We ran HSE06 on C on O's site next to C on O's site in alpha-Al2O3 in R-3c (in its lowest form at each charge) (remark: the supercell may bias an open shell's anisotropy; it may have changed its form; not checked against measurements) and found that its defect level E(+2/+1) − Ev, (001) biaxial strain of +2% is 3.529 eV.
We ran RPBE ΔSCF on r2SCAN+rVV10 geometries on a surface Ni atom (bonded to 4 Si, and to Cl of the adsorbate; 0.2 Å above the adsorbate-free surface's top heavy atom) beside intact adsorbed InCl3 on clean NiSi(010) slab (Miller indices referred to the Pnma cell with b shortest) (at a coverage of 0.89/nm²) (remark: its lab check passed, but had no case like this; the thin slab distorts; the surface is metastable, as it has a lower form; partly dissociated, with a bond stretched by over 18%; its calibration, in a metal, may not carry over; at best metastable, as a reacted form is lower) and found that its Ni 2p3/2 core-level binding energy relative to EF (calibrated against one experimental peak) is 852.87 eV.
We ran r2SCAN ΔSCF on r2SCAN+rVV10 geometries on a C atom (in a molecule with no bond to the surface; bonded to H and 2 N) of intact adsorbed imidazole on α-cristobalite SiO2(101) with 2.4 OSiMe3 and 2.4 OH per nm² (coverage 0.61 per nm²) (remark: its lab check passed, but had no case like this; one of several forms of this termination) and found that its C 1s core ionization energy (relative to the vacuum level of the surface with no adsorbate, calibrated using one experimental peak) is 291.15 eV.
We ran LAK on r2SCAN geometries on AlAs (F-43m) with Ge on 3.12% of the As sites (6.8×10²⁰ cm⁻³) (periodic array of neutral dopants, at the undoped r2SCAN lattice, no spin-orbit coupling) (remark: not checked against measurements) and found that its Fermi level penetration into the valence band (rigid bands of the pure host, same hole density) is 0.146 eV and its g(EF) of the undoped host in the rigid-band model at equal hole concentration is 6.9e+21 per eV per cm³.
When an O atom (neighbours Ga at 1.87 Å (which has 4 O), Zn at 1.95 Å (4 O), In at 2.07 Å (4 O); 3.2 Å from the defect) at an O vacancy (charge +2; the missing O was bonded to 1 In and 2 Ga; nearest metals In at 1.9 Å, Ga at 2.2 Å, Ga at 2.7 Å, Ga at 3.4 Å and Ga at 3.5 Å) in a-InGaZnO (In:Ga:Zn = 3:2:1) is calculated with r²SCAN (remark: such values missed their lab check; a learned potential made the glass; includes a lasting rearrangement of the glass; the sign means little, as η is near 1), the ¹⁷O C_Q is 4.19 MHz and the asymmetry ηQ of the quadrupole coupling tensor is 0.97.
We ran rev-vdW-DF2 on an ordered monolayer of the phosphonic acid C2H7O3P (R-PO(OH)2 → RPO3H* + ½ H2, R = ethyl) on clean tantalum (110) surface (remark: this kind of calculation missed its lab check) and found that its energetically most favorable coverage on a per-molecule basis (out of 3.72, 4.35 and 5.21) is 4.35 molecules/nm².
When CH₃Cl* dissociation to CH₃* + Cl* on the HfN(100) surface exposing both Hf and N is calculated with harmonic transition-state theory on RPBE//rev-vdW-DF2, the log10 of the forward rate constant in s⁻¹ at 200 °C is 12.1, the log10 of the forward rate constant in s⁻¹ at 300 °C is 12.2, the log10 of the forward rate constant in s⁻¹ at 400 °C is 12.4, the log10 of the reverse rate coefficient in s⁻¹ per surface site at 300 °C, for unit coverages of the reacting species is -15.1 and the log10 of the reactive sticking coefficient at 300 °C is -3.1.
When interstitial H near the interface of Al2O3 on In-terminated InAs(001) (0.9 Å into the amorphous Al2O3 from interface 2, the lower cation-terminated (001) face of InAs against Al2O3, bonded to 1 O at charge +1, bonded to 1 Al at charge -1) is calculated with TASK (remark: one site in one model; one charge is only metastable; includes a wider rearrangement of the stack; not converged with the cell's size; its depth differs with its charge; the same calculation in HSE06 missed its lab check), the thermodynamic charge transition level ε(+1/-1) referenced to the InAs valence band maximum is 1.22 eV.
We ran PBEsol on the band of the Ru-O stretch of O bonded to Mo and Ru (mixed with the Mo-Cl stretch of Cl bonded to Mo; one mode per cell) at the reacting site after the step MoO2Cl2 → MoOCl2* + O* on pristine Ru(0001) (1.0 nm² supercell) (remark: the product may have lower forms) and found that its bond length averaged over the stretching bonds is 2.075 Å.
When Sb substituting for N (SbN) in AlN (aluminium nitride) (charge +2, spin 1, about Cs symmetry, nucleus: Al with 3 N at 1.85 to 1.86 Å and 1 Sb at 2.44 Å, 2.44 Å from the atom with the most spin) is calculated with HSE06, the ²⁷Al quadrupolar coupling constant is 11.5 MHz, the asymmetry of the EFG tensor is 0.35, the spin density integrated over the atom's Voronoi cell is 0.034 electrons, the s contribution to the site's PAW-sphere spin magnetisation is -0.001 electrons, the atomic p spin population ρp (PAW sphere) is 0.004 electrons and the d-orbital spin population in the atom's PAW sphere is 0.005 electrons.
When a 4-atom Sn cluster on monolayer 1T-PtSe2 (lowest form found, unreacted with the surface) is calculated with PBEsol (remark: the same calculation in r2SCAN+rVV10 missed its lab check), the Eb/n relative to isolated adatoms (positive = attractive) is 0.85 eV, the detachment energy of one atom to an isolated adatom is 1.34 eV and the energy required to break up into separate 2- and 2-atom clusters on the surface is 1.84 eV.
We ran r2SCAN+rVV10 on CH₄ adsorbed on As-S dimer-terminated GaAs(100)-(2×2) (intact molecule, surface coverage 0.78 nm^-2) and found that its net charge of the adsorbed species by Bader partitioning is -0.01 e and its adsorption-induced change in vacuum level, ΔE_vac is -0.09 eV.
When C on O's site next to Sn on Hf's site in monoclinic HfO2 in P21/c (on the O site with 3 Hf neighbours at a mean 2.08 Å, net spin 1 μB at charge +3 and 0 μB at charge +2) is calculated with HISS + one-dimensional multiphonon theory with HSE06 coupling (remark: it has rearranged away from the named sites; one charge is never the lowest (negative U); other routes probably dominate; such values missed their lab check badly, and real capture can be far faster), the direct non-radiative multiphonon capture cross-section for electrons at 300 K, defect initially in charge state +3 is 4.6e-23 cm².
When the product complex of the vapor-phase ligand redistribution Hf(CH₃O)₂(CH₃)₂ + Al(CH₃)₃ → Hf(CH₃O)(CH₃)₃ + Al(CH₃O)(CH₃)₂ (spin-zero state) is calculated with r2SCAN-D4//ωB97X-D3(BJ) (remark: not checked against measurements), the enthalpy minus the summed enthalpies of the isolated reactants, all at 298 K is -133.6 kJ mol⁻¹.
When a substitutional Cu impurity at the B site in zinc-blende BP in F-43m, no. 216 (defect charge -2, concentration 1e20 cm⁻³, carrier-phonon scattering not included) is calculated with PBEsol (partly with r2SCAN force constants) + T-matrix and Boltzmann transport (remark: the same calculation in r2SCAN missed its lab check on dopants that give free carriers; from a small supercell, whose images affect the defect strongly), the κL (300 K, boundary MFP 20 nm) is 25.5 W/m-K, the κL (300 K, boundary MFP 100 nm) is 54.3 W/m-K and the κL (300 K, boundary MFP 1000 nm) is 89.1 W/m-K.
We ran PBEsol on rescaled r2SCAN geometries on N trapped at a vacancy of C in NbC (niobium(IV) carbide) in Fm-3m, #225 (N uptake from NH₃ with H₂ evolution, at a site bordered by 6 Nb, counting the cost of creating the vacancy by moving one C to its elemental phase) (remark: not checked against measurements; the defect's cell may have distorted, which slightly raises its energy) and found that its E_sol (no ZPE) is 0.15 eV and its solution energy E_sol with r²SCAN ZPE is -0.29 eV.